DFT results

crystal & symmetry & case & functional & result \\
\hline
(010)-oriented ZnHgS$_{2}$ surface & Cm & 5.9 Å film & HSE06 & mean distance to the nearest neighbour 2.348 Å; distance between the film's outermost nuclei 4.379 Å; shortest distance between two atoms 2.264 Å \\
VAu3 & P4/nmm & (110) surface, 6.6 Å film & PBEsol & mean distance to the nearest neighbour 2.661 Å; distance between the film's outermost nuclei 4.475 Å; shortest distance between two atoms 2.409 Å \\
NbTaSc$_{2}$Ge$_{2}$ & - & thin (001)-oriented layer, about 15 Å thick, with Zr for the outermost Sc & PBEsol & mean distance to the nearest neighbour 2.767 Å; height between the outermost atoms 12.22 Å; distance from a replaced site to the nearest atom of the rest of the film 2.774 Å \\
(100)-oriented Ga$_{5}$Mn$_{2}$Ti surface & I4/mmm & 5.7 Å film & PBEsol & mean distance to the nearest neighbour 2.573 Å; distance between the film's outermost nuclei 4.143 Å; shortest distance between two atoms 2.489 Å \\
In4PAs3 & R-3m & (11-20) surface, 9.9 Å film & r2SCAN & mean distance to the nearest neighbour 2.704 Å; distance between the film's outermost nuclei 8.499 Å; shortest distance between two atoms 2.593 Å \\
(10-10)-oriented CaAs surface & P-62m & 18.0 Å film & r2SCAN & mean distance to the nearest neighbour 2.785 Å; distance between the film's outermost nuclei 15.85 Å; shortest distance between two atoms 2.479 Å \\
(100)-oriented NiCo$_{2}$Fe$_{2}$ surface & I4mm & 3.7 Å film & PBEsol & mean distance to the nearest neighbour 2.310 Å; distance between the film's outermost nuclei 2.376 Å; shortest distance between two atoms 2.184 Å \\
CoAsS (cobalt arsenide sulfide) & Pmn2$_{1}$ & (010)-oriented surface, 9.1 Å film & r2SCAN & mean distance to the nearest neighbour 2.218 Å; distance between the film's outermost nuclei 8.681 Å; shortest distance between two atoms 2.110 Å \\